DFT results

## Rh4Sn3Sb [No. 6]
r2SCAN results
density of states within about 0.4 eV of the Fermi energy: 0.408 states/eV per atom